Simulation summary

Q: What does PBEsol give for SrCaHg4 (Cm)?
A: The electronic density of states near the Fermi level (within about 0.4 eV) is 0.553 states/eV per atom and the highest Γ-point phonon frequency of the simulation cell is 166.7 cm-1.

Task: estimate the r2SCAN result for AuNa$_2$Ag intermetallic (I$\bar{4}$m2, #119).
Answer: electronic density of states near the Fermi level (within about 0.4 eV) 0.272 states/eV per atom and highest Γ-point phonon frequency of the simulation cell 209.2 cm-1

Q: What does PBEsol give for VCrNi$_{10}$ intermetallic (C2/m, #12)?
A: The electronic density of states near the Fermi level (within about 0.4 eV) is 1.307 states/eV per atom, the spin polarization near E$_F$ is 8.29 %, the isotropic shear modulus μ (Hill approximation) is 108.0 GPa, the isotropic Young's modulus in the Voigt–Reuss–Hill (VRH) scheme is 280.9 GPa, the highest Γ-point phonon frequency of the simulation cell is 307.5 cm-1 and the largest on-site spin moment is 1.128 μ_B.

Task: estimate the rVV10 result for BaSrMg$_4$Ag$_6$ intermetallic (P6/mmm, #191) ((10$\bar{1}$0) biaxial strain, ε$_∥$ = +4.5%, ε$_⊥$ = 0).
Answer: electronic density of states near the Fermi level (within about 0.4 eV) 0.481 states/eV per atom

Task: estimate the LDA result for SrZn$_5$ intermetallic (P6/mmm, #191).
Answer: electronic density of states near the Fermi level (within about 0.4 eV) 0.387 states/eV per atom

Q: What does LDA give for the vanadium tantalum hafnium carbide VTa$_4$HfC$_6$ (P$\bar{3}$m1, #164)?
A: The electronic density of states near the Fermi level (within about 0.4 eV) is 0.357 states/eV per atom.

Task: estimate the AM05 result for delta-yttrium(II) hydride.
Answer: electronic density of states near the Fermi level (within about 0.4 eV) 0.230 states/eV per atom

Task: estimate the HSE12+SOC result for Ti$_6$HfNb$_2$In$_3$ intermetallic (Cmmm, #65) ((001)-plane biaxial strain: -1.2%).
Answer: electronic density of states near the Fermi level (within about 0.4 eV) 0.611 states/eV per atom, total energy per atom referenced to zero strain 2.893 meV/atom and average in-plane stress (tensile positive) -2.078 GPa